| compound | symmetry | case | theory | remark | result |
|---|---|---|---|---|---|
| V2AlC MAX phase | - | - | PBE+rVV10L | - | density of states within about 0.4 eV of the Fermi energy 0.556 states/eV per atom |
| hexagonal Sr6GaN5 | P6_3/mcm | carbon-for-nitrogen substitution (CN) (3-fold site), 1 in 10 | r²SCAN | - | energy of substitution 3.00 eV |
| Bi3SbSe3Te3 | - | atomically thin sheet | r²SCAN | doubtful | conduction band minimum below the vacuum level 4.76 eV |
| orthorhombic Nb2S5(010) surface | Pmmn | 22.6 Å film | r²SCAN | doubtful: it includes the strain energy of another functional's geometry | surface energy 0.41 J/m² |
| LaCd | - | slab model of the (110) surface, about 11 Å thick, with Mg for the outermost Cd | AM05 | - | vacuum work function 2.16 eV |
| brownmillerite Sr2In2O5 | Ima2 | phosphorus-for-oxygen substitution (PO) (site 3 of 3), 10% P | r2SCAN+rVV10 | - | computed widest gap in the density of states around EF 0.657 eV; computed energy separation between the highest filled and lowest empty states 0.657 eV |
| monoclinic ordered GaP0.5As0.25Sb0.25 | Cm | - | GGA-PBEsol | - | shortest nearest-neighbor distance 2.342 angstrom |
| rhombohedral ordered Cd0.4Hg0.4Zn0.2Te(11-20) surface | R3m | 9.3 Å film | GGA-PBE | - | valence band maximum below the vacuum level 5.16 eV |
| rhombohedral GeBi2Te4 | R3m | atomically thin sheet, 1 layer | rev-vdW-DF2 | - | ΔHf -0.12 eV per atom |
| tetragonal HfVSi | P4/nmm | aluminum-for-silicon substitution (Al_Si), 1 in 8 | LDA | - | density of states within about 0.4 eV of the Fermi energy 0.538 states/eV per atom |
| hexagonal NaBa3Ru2O9 | P6_3/mmc | lanthanum-for-barium substitution (LaBa) (site 1 of 2), 1 in 6 | LDA | not the ground state; doubtful | cell spin magnetic moment 0.003 μ_B; maximum site-projected spin moment 0.002 μ_B |
| 1T-TaS2 | P-3m1 | sheet, 4 layers | GGA-PBEsol | - | computed Eg 0.00 eV |